Calculated properties

PET-MAD, on structures that it relaxed and DFT didn't gives RhSe2(101) surface [Pnma] (remark: on (101), C next to Rh, H to Se) an E_ads(dissociated CH4, adjacent fragments, MLIP//MLIP) of 0.12 eV.